compound; symmetry; functional; result
ordered Zn3In0.25Ga1.75; R-3m; r²SCAN; "Zn–Ga nearest-neighbor distance 2.57 Å; first-neighbor distance r(Zn–Zn) 2.57 Å; first-neighbor distance r(Ga–Ga) 2.96 Å; In–Ga nearest-neighbor distance 3.14 Å"
Zr2Ge; I4/mmm; r²SCAN; "first-neighbor distance r(Zr–Zr) 2.78 Å; Zr–Ge nearest-neighbor distance 2.80 Å"